DD-RSH-CAM run on UO2Cl2 (space group Pnma), Cl vacancy (remark: further charges may be stable) finished: (0/1+) thermodynamic transition level above the valence band edge = 2.58 eV, (0/1+) thermodynamic transition level below the conduction band edge = 2.80 eV